With AM05, we obtain for ordered Sr0.75Ca0.25S (110) (space group P4/mmm) (film thickness 14.7 Å) a computed energy band gap of 2.5 eV. With HSEsol, we obtain for BeZnS2 (space group Pmc21) a computed energy band gap of 4.2 eV. With GGA-PBEsol, we obtain for a film, in (010) orientation, of ScBiS2 (thickness ≈ 7 Å, indexed as {11-20} in the underlying hexagonal cell, La substituted for the outermost Sc) (remark: doubtful: the gap is so narrow that the bands may be crossed or inverted) a computed energy band gap of 0.1 eV. Calculations on a film, in (110) orientation, of ordered Ba0.75Ca0.25 (approximately 14 Å thick, with La on the outermost Ba sites) with GGA-PBEsol yield a computed energy band gap of 0.0 eV. Calculations on Ti6CN3 (100) (space group P21/m) (film thickness 8.0 Å) with HSE06 hybrid DFT yield a computed energy band gap of 0.0 eV. With GAM, we obtain for the (010) surface of Hg2Zn3S5 (space group Imm2) (9.9 Å film) a computed energy band gap of 1.7 eV. Calculations on ordered ZnW0.5Mo0.5N2 (11-20) (space group P-6m2) (film thickness 4.3 Å) with rev-vdW-DF2 yield a computed energy band gap of 0.0 eV. Calculations on a film, in (010) orientation, of dicalcium manganate (≈14-Å-thick layer with the outermost Ca substituted by Mg, indices in the ordered crystal's lattice basis) with HSE06 hybrid DFT yield a computed energy band gap of 2.4 eV. Calculations on BaNiSn2 (space group R-3m) with HSE06 hybrid DFT yield a computed energy band gap of 0.0 eV. Calculations on ordered InGaS2.5Se0.5 (100) (space group C2) (film thickness 13.9 Å) with HSE06 hybrid DFT (remark: doubtful: the cells may differ in a second way, such as a distortion that only some of them made, so their differences needn't come from the stated change) yield a computed energy band gap of 1.9 eV. Calculations on ordered WS0.75Te1.25 (space group Cm) with optPBE-vdW yield a computed energy band gap of 0.6 eV. With r2SCAN meta-GGA, we obtain for ordered Ga0.2Al0.8P0.4As0.6 (space group R3m) a computed energy band gap of 1.6 eV.